DFT results

## fcc Rh, -1.2% uniaxial strain along [111]
HSE06 hybrid DFT results
calculated band gap: 0.00 eV
lab value: unstrained Rh (Fm-3m): band gap = 0 eV (a metal, no gap)

## orthorhombic ZnCdTe2 (Pna2_1), -3.6% uniaxial strain along [001]
r2SCAN meta-GGA results
volume: 31.2 Å³ per atom

## BeCdHgSe3 (P3m1), +0.5% biaxial strain in the (0001) plane
GLLB-SC results
hole mass (harmonic mean over directions): 0.229 m_e

## monoclinic VMnSe3 (P2_1/m)
TM results
density of states within about 0.2 eV of the Fermi level: 0.393 states/eV per atom
largest spin moment on one atom: 3.498 μB

## monoclinic C22H18N2O2S4 (P2_1/c)
DSH results
calculated smallest direct gap: 3.189 eV

## orthorhombic InBiO3 (Pna2_1), +1.5% biaxial strain in the (100) plane
HSE06 hybrid DFT results
calculated smallest direct gap: 4.305 eV
median energy of the optical transitions: 7.316 eV

## orthorhombic ZnCs2ClI3 (Immm)
HSE06 hybrid DFT results
electron effective mass: 0.47 electron masses

## LaCuGa (P63/mmc)
PET-OMAD-S (machine-learned potential) results
volume: 20.8 Å³ per atom

## monoclinic Ge4SeTe3 (Pm), -0.8% uniaxial strain along [100]
r²SCAN+rVV10 results
hole mass (harmonic mean over directions): 0.122 m_e
energy relative to the unstrained cell: 0.294 meV/atom
uniaxial stress, positive in tension: -0.333 GPa

## CoNi5 (P4/mmm), +0.5% biaxial strain in the (001) plane
PET-OMat-S (machine-learned potential) results
energy relative to the unstrained cell: 0.428 meV/atom
mean in-plane stress, positive in tension: 1.255 GPa

## antiperovskite InSc3N (Pm-3m)
r²SCAN-L results
density of states within about 0.2 eV of the Fermi level: 0.507 states/eV per atom

## Nb6Re7 (R-3m)
r2SCAN meta-GGA results
density of states within about 0.4 eV of the Fermi level: 0.894 states/eV per atom

## SrPbHf2O6 (Imm2), +1.5% biaxial strain in the (100) plane, other dimensions held
HSE06 hybrid DFT results
mean distance to the nearest neighbour: 2.173 Å
shortest distance from O to its first shell of neighbours: 2.069 Å
longest distance from O to its first shell of neighbours: 2.108 Å

## tetragonal AgLiSO4 (I-4)
MACE-MPA-0 (machine-learned potential) results
shear modulus (Hill average): 10.43 GPa
Young's modulus (Hill average): 28.81 GPa
elastic constant C11: 55.52 GPa
elastic constant C12: 31.41 GPa
elastic constant C13: 34.77 GPa
elastic constant C33: 48.73 GPa

## trigonal Sn2VTiS8 (P-3m1), -1.2% biaxial strain in the (0001) plane
HLE17 results
density of states within about 0.4 eV of the Fermi level: 0.236 states/eV per atom
spin polarisation near the Fermi level: 72.95 %
largest spin moment on one atom: 1.918 μB

## monoclinic TiZrPtSe6 (Cm)
HSE06 hybrid DFT results
calculated smallest direct gap: 1.055 eV

## trigonal InFe2 (P-3m1), on the lattice of Fe2Al
GGA-PBEsol results
density of states within about 0.2 eV of the Fermi level: 0.575 states/eV per atom
mean Fermi velocity: 4.578 10⁵ m/s
spin polarisation near the Fermi level: -27.61 %
shear modulus (Hill average): 87.52 GPa
Young's modulus (Hill average): 240.4 GPa
elastic constant C11: 495.1 GPa

## tetragonal AgCuSb2N4 (I-4)
r2SCAN meta-GGA results
remark: doubtful
lattice constant c: 9.314 Å
mean distance from the Sb site to its 4 nearest neighbours: 2.021 Å

## cubic ZrFe4Hf (F-43m), +2% uniaxial strain along [001]
DFT-LDA results
energy relative to the unstrained cell: 2.110 meV/atom
uniaxial stress, positive in tension: 2.717 GPa

## cubic FeRe7 (Fm-3m)
GGA-PBEsol results
density of states within about 0.2 eV of the Fermi level: 0.886 states/eV per atom
spin polarisation near the Fermi level: -13.91 %
shear modulus (Hill average): 183.7 GPa
Young's modulus (Hill average): 473.2 GPa
elastic constant C11: 548.0 GPa
elastic constant C12: 283.7 GPa

## Ge5C7 (Cm)
r2SCAN meta-GGA results
shortest distance from C to its first shell of neighbours: 1.584 Å
longest distance from C to its first shell of neighbours: 1.999 Å

## MnIrPt6 (I4/mmm)
HSE06 hybrid DFT results
density of states within about 0.4 eV of the Fermi level: 0.768 states/eV per atom
largest spin moment on one atom: 4.424 μB

## In4Al3N2As5 (R3m)
GFN1-xTB (tight binding) results
volume: 21.4 Å³ per atom

## HfZrPdS6 (P1), -1% biaxial strain in the (010) plane
r2SCAN meta-GGA results
calculated band gap: 0.82 eV